DFT results

Calculations on Ga₃TlCl₈ (C2/m, monoclinic) with r2SCAN+rVV10 yield a calculated direct gap E_g,dir with spin-orbit coupling included of 3.99 eV.